Compound, Space group, Case, Functional, Result
Ca4Nd2Sn2CO, P4/mmm, (100) surface, r2SCAN, surface energy 0.96 J/m2
ordered Na0.5Li1.5CuSn, #122, -, r2SCAN, mass density 5.14 g/cm3; formation energy with respect to competing phases 57 meV/atom; energy of cohesion 2.76 eV per atom; electronic DOS g(EF) 0.31 per eV per atom